Simulation summary

Compound & Space group & System & Method & Remark & Result \\
\hline
Ge1 O6 Si2 & C2/c, No. 15 & Oᵢ & r2SCAN with HSE06 band edges & - & 0–0 transition energy for hole capture starting from charge state -1 3.75 eV; d_FC (hole capture, initial charge state -1) 3.06 eV \\
B2 ZrCo & Pm-3m & (111) surface, ending in half a plane of Zr over Co & DFT (r2SCAN) & - & surface formation energy 2.33 J/m^2 \\
Ag2 Cr2 Mn1 Se6 & C2/m, No. 12 & (001) slab, terminated by half a plane of Ag over 3 Se, from the bulk band edges & DFT (r2SCAN) & - & electron affinity 3.85 eV \\
Ga4 In3 Sr11 & Fm3̄m, No. 225 & (100) slab, terminated by 4 Sr over 4 Sr and 4 Ga & DFT (r2SCAN) & - & workfunction 2.41 eV \\
Ba4 In2 S5 Te2 & P4/mbm, No. 127 & (100) slab, terminated by Te over BaS₂ & r2SCAN+rVV10 & - & surface formation energy 0.59 J/m^2 \\
Al1 O4 W1 & C2/m, No. 12 & C_O, site 4i at 0.39 0 0.22, in the growth that favours it most & r2SCAN with HSE06 band edges & further charges may be stable & defect formation energy E^f for a mid-gap Fermi level 3.15 eV \\
Al1 Ni3 Y4 & Pmm2, No. 25 & (001) slab, terminated by Y over Ni, Ni, Y and Y and, on the other side, terminated by Y over Ni & DFT (r2SCAN) & - & mean surface energy γ 0.96 J/m^2; isotropic part of the mean tensile surface stress 1.6 N/m \\
Ni1 Sn1 Y1 & Pnma, No. 62 & (001) slab, terminated by Y over NiSn & DFT (r2SCAN) & - & tensile surface stress τ averaged over in-plane directions 2.0 N/m \\
SnₓHf₁₋ₓSe₂ (x = 0.259) & P3̄m1, No. 164 & configurationally random alloy & r2SCAN+rVV10 & - & formation energy from the elements -1.23 eV/atom \\
Bi2 Ir1 & P2₁/c, No. 14 & neutral V_Bi, site 4e at 0.35 0.14 0.62, Bi-rich & r2SCAN+rVV10 & - & formation energy before relaxation 3.62 eV; change in total magnetic moment 0.0 Bohr magnetons \\
As1 B1 Si2 & I4̄2d, No. 122 & (001) slab, terminated by 2 Si over BAs, from the bulk band edges & hybrid DFT (HSE06) & - & electron affinity 4.73 eV \\
Ba5 S1 Se4 & Immm, No. 71 & F_S, in the growth that favours it most & r2SCAN+rVV10 with HSE06 band edges & - & formation energy at the VBM for charge state +1 -1.98 eV; formation energy at the VBM for charge state 0 0.82 eV \\
Al1 As1 & - & migration of the Fe_Al–V_Al pair, 3- charge state, unpaired electrons: 5 & hybrid DFT (HSE06) & - & migration energy (E_m) for three-dimensional transport 1.73 eV; maximum E_saddle among steps that move the dopant 0.77 eV \\
CrZr3S8 & R-3m & - & r2SCAN+rVV10 & - & net magnetisation M of the isolated layer 2.23 μB per formula unit; overall nucleus-to-nucleus thickness of the 2D sheet 3.00 angstrom; stacking period per layer in the parent crystal 5.86 angstrom; d_min (interlayer, atom to atom) 3.57 angstrom \\
hexagonal BN & - & magnesium interstitial migration, 2+ charge state & DFT (r2SCAN) & this method missed its lab check & (0 0 1) in-plane migration barrier 0.84 eV \\
Cu1 Ga1 Se1 Te1 & I2₁2₁2₁, No. 24 & (110) slab, terminated by CuGaTe₂ over CuGaSe₂ and, on the other side, terminated by CuGaSe₂ over CuGaTe₂ & r2SCAN+rVV10 & - & mean surface energy γ 0.50 J/m^2; isotropic part of the mean tensile surface stress 0.5 N/m \\
Cu₂Hg₀.₂₅Co₀.₇₅GeS₄ & I4̄2m, No. 121 & configurationally random alloy & DFT (r2SCAN) & - & mean separation between nearest-neighbor mercury and sulfur atoms 2.54 angstrom; mean separation between nearest-neighbor cobalt and sulfur atoms 2.30 angstrom \\
HfO2 & Pca21 & Sc on Hf's site next to interstitial H & hybrid DFT (HSE06) & shallow levels aren't counted & max. stable charge state 1 e; lowest stable charge state q_min -2 e \\
Ba2BiSbO6 & C2/m & Ba vacancy, in the growth that favours it most & r2SCAN with HSE06 band edges & - & formation energy at the VBM for charge state 0 2.48 eV; formation energy at the VBM for charge state -2 2.78 eV \\
SrSiN2 & P21/c & interstitial H & r2SCAN with HSE06 band edges & - & ε(+/-) − E_v 2.32 eV; E_c − ε(+/-) 1.76 eV \\
Gd3CuO6 & P-1 & (01-1) surface, ending in half a plane of CuO2 over GdO, from the bulk band edges & DFT (r2SCAN) & - & electron affinity 5.11 eV \\
Mg2TeSe & Cm & F on Se's site, site 2a at 0.93 0 0.29 & r2SCAN+rVV10 with HSE06 band edges & - & ε(+/0) − E_v 2.20 eV; E_c − ε(+/0) 0.81 eV; ε(0/-) − E_v 2.40 eV; E_c − ε(0/-) 0.62 eV \\
SmH2 & Fm-3m & neutral Sm vacancy, Sm-rich & DFT (r2SCAN) & - & formation energy before relaxation 4.19 eV \\
In0.745Sb0.255P & F-43m & random alloy & hybrid DFT (HSE06) & The cell didn't keep the structure that is given, since its atoms moved up to 1.5 Å from their sites, so its values are those of a distorted form & calculated VBM–CBM gap 0.91 eV \\